First-principles data

Formula, Space group, System, Theory, Wave-like tunneling fraction of the lattice thermal conductivity at 300 K from the Boltzmann transport equation in r2SCAN with the mass of one element altered [%], r2SCAN BTE 4ph share of heat-carrying phonon scattering at T = 300 K with mass substitution on one element [%], "Phonon mean free path at 50% cumulative lattice thermal conductivity at 300 K (BTE, r2SCAN, one element's mass changed) [nm]", "a-axis lattice thermal conductivity κ_lat at 300 K with mass substitution on one element (r2SCAN, phonon BTE) [W/m·K]", "κl,b (300 K, BTE, r2SCAN, mass substitution on one element) [W/m·K]", c-axis lattice thermal conductivity at 300 K from the Boltzmann transport equation in r2SCAN with the atomic mass of one element altered [W/m·K]
Ge1 S1 Se1 Sn1, Pmc21, "temperature: 300, mass of: Sn, mass: 72.6", "Boltzmann equation in r²SCAN+rVV10, with Sn's mass set to 72.6", 2.94, 11.6, 13.1, 4.53, 1.76, 1.27
Cd1 Cl4 O2 Tm2, P-3m1, "temperature: 300, mass of: Cd, mass: 65.4", "Boltzmann equation in r²SCAN+D4, with Cd's mass set to 65.4", 2.00, 8.0, 31.9, 10.68, 10.68, 0.40
Al1 Mn1 Si1, I4mm, "temperature: 300, grain: 20, mass of: Al, mass: 69.7", "Boltzmann equation in r²SCAN, with Al's mass set to 69.7", 0.00, 3.0, 38.5, 21.98, 21.98, 16.60
orthorhombic ZnSiN2, -, "temperature: 300, grain: 20, mass of: Zn, mass: 28.0", "Boltzmann equation in r²SCAN, with Zn's mass set to 28", 0.00, 3.0, 414.4, 68.91, 72.69, 78.10
ZnBeO2, I-42d, "temperature: 300, mass of: Be, mass: 65.4", "Boltzmann equation in r²SCAN, with Be's mass set to 65.4", 1.36, 4.3, 139.0, 31.73, 31.73, 26.00
Al1 Lu3 O9 Si1 Sr1, P21/c, "temperature: 300, mass of: Sr, mass: 152.0", "Boltzmann equation in r²SCAN, with Sr's mass set to 152", 25.00, 14.0, 28.3, 1.95, 1.95, 1.72
Al1 Li1 S2, I-42d, "temperature: 300, mass of: Li, mass: 108.0", "Boltzmann equation in r²SCAN, with Li's mass set to 108", 2.17, 10.8, 212.5, 6.43, 6.43, 6.48
CuAu-ordered GaAlN2, P-4m2, "temperature: 300, grain: 20, mass of: Al, mass: 69.7", "Boltzmann equation in r²SCAN, with Al's mass set to 69.7", 0.02, 5.9, 241.0, 231.04, 231.04, 215.59
O7 Pt3 Zn1, R-3, "temperature: 300, mass of: Pt, mass: 58.7", "Boltzmann equation in r²SCAN, with Pt's mass set to 58.7", 1.27, 6.1, 263.7, 49.13, 49.13, 8.64
MgCo2O4, Fd-3m, "temperature: 300, mass of: Co, mass: 27.0", "Boltzmann equation in r²SCAN, with Co's mass set to 27", 2.19, 2.2, 137.4, 60.62, 60.62, 60.62
β-cristobalite SiO2, I-42d, "temperature: 300, mass of: Si, mass: 72.6", "Boltzmann equation in r²SCAN, with Si's mass set to 72.6", 4.53, 35.2, 11.9, 10.12, 10.12, 8.34
As2 Be1, C2/c, "temperature: 300, mass of: Be, mass: 35.0", "Boltzmann equation in r²SCAN, with Be's mass set to 35", 0.85, 6.4, 170.1, 32.85, 30.63, 28.29
zinc-blende GeSi, -, "temperature: 300, mass of: Si, mass: 72.6", "Boltzmann equation in r²SCAN, with Si's mass set to 72.6", 0.49, 7.4, 305.1, 79.64, 79.64, 79.64
Br4 Cl2 Lu1 Sc1, C2/m, "temperature: 300, mass of: Lu, mass: 45.0", "Boltzmann equation in r²SCAN+rVV10, with Lu's mass set to 45", 7.44, 17.6, 10.0, 0.96, 4.80, 2.74
delafossite CuAlO2, R-3m, "temperature: 300, mass of: Cu, mass: 27.0", "Boltzmann equation in r²SCAN, with Cu's mass set to 27", 0.30, 8.2, 61.2, 58.93, 58.93, 83.93
O7 Si2 Y2, Fd-3m, "temperature: 300, mass of: Y, mass: 22.2", "Boltzmann equation in r²SCAN, with Y's mass set to 22.2", 10.57, 4.3, 27.1, 9.03, 9.03, 9.03
RuAsP, Pmn21, "temperature: 300, mass of: As, mass: 31.0", "Boltzmann equation in r²SCAN, with As's mass set to 31", 0.00, 2.0, 88.9, 37.84, 32.59, 36.06
Ba1 N2 Zn2, I41/amd, "temperature: 300, mass of: Ba, mass: 300.0", "Boltzmann equation in r²SCAN, with Ba's mass set to 300", 7.80, 12.8, 14.8, 4.67, 4.67, 1.77
Sb2 Zn1, P41212, "temperature: 300, mass of: Zn, mass: 200.0", "Boltzmann equation in r²SCAN, with Zn's mass set to 200", 1.75, 8.5, 346.2, 4.97, 4.97, 4.58
Al2 Li1 P1 S2, I-4m2, "temperature: 300, mass of: Li, mass: 24.3", "Boltzmann equation in r²SCAN, with Li's mass set to 24.3", 0.63, 10.1, 84.2, 25.32, 25.32, 10.53
Ga8 Ge15 Sr4, R3, "temperature: 300, mass of: Ga, mass: 27.0", "Boltzmann equation in r²SCAN+rVV10, with Ga's mass set to 27", 55.16, 15.2, 3.2, 0.39, 0.39, 0.42
Al1 N1, -, "temperature: 300, grain: 20, mass of: N, mass: 86.6", "Boltzmann equation in r²SCAN+rVV10, with N's mass set to 86.6", 0.03, 2.5, 384.1, 183.88, 183.88, 177.54
Be1 Ga2 Ge1 N4, Pmn21, "temperature: 300, mass of: Be, mass: 24.3", "Boltzmann equation in r²SCAN, with Be's mass set to 24.3", 0.22, 2.2, 426.3, 64.30, 72.64, 76.29
As4 Li1 Mg1 Y3, R3m, "temperature: 300, mass of: Y, mass: 150.4", "Boltzmann equation in r²SCAN+rVV10, with Y's mass set to 150.4", 0.94, 6.4, 51.5, 8.19, 8.19, 5.93